Calculated properties

compound  case  theory  remark  result
In-Ga-Zn oxide (amorphous, 3:1:1 metal atomic ratio)  In atom (with a share of the trapped electrons; neighbours O at 2.16, 2.17, 2.30 and 2.36 Å; nearest metal Ga at 2.66 Å; 4.73 Å from the defect) at an O vacancy holding one H (charge -1; as H on metal; the missing O was bonded to 2 In and 1 Ga; nearest metals In at 2.0 Å, Ga at 2.2 Å, In at 2.3 Å, In at 3.4 Å and Ga at 3.6 Å)  DFT (r2SCAN)  a learned potential made the glass; metals trap two of the electrons, and in HSE06 such forms are almost never as stable as charge +1  gain of s electrons in the atom's sphere (relative to the same atom without the defect) 0.16
fluorinated m-ZrO2(-111), F areal density 18.0 × 10¹⁴ cm⁻²  top Zr atom (originally bonded to 6 F; already out on the surface, 6.4 Å from its lattice site) carrying 1 py (py = pyridine), on a reconstructed surface, cell area 1.33 nm²  r²SCAN+rVV10  includes a rearrangement of the surface; the surface has many rebuilt forms, and lower ones may exist; the surface is metastable, as it has a lower form  Bader charge of the Zr atom 2.81 e; total Bader charge of the ligands 0.18 e; outward displacement of the Zr atom -0.38 Å; length of the Zr atom's shortest bond to the surface 2.09 Å; number of the Zr atom's remaining bonds to the surface 3